Calculated properties

| formula | symmetry | system | theory | volume [Å³/atom] |
|---|---|---|---|---|
| monoclinic HZO (HfZrO4) | Pc, monoclinic | -1.5% isotropic strain within the (001) plane | PBE | 11 |
| hexagonal InGaS2 | P-6m2, hexagonal | - | LDA | 23 |
| tetragonal Fe2CoPt5 | P4/mmm, tetragonal | - | EAM (force field) | 13 |
| orthorhombic WSi3O8 | Cmmm, orthorhombic | - | PBE+U | 9 |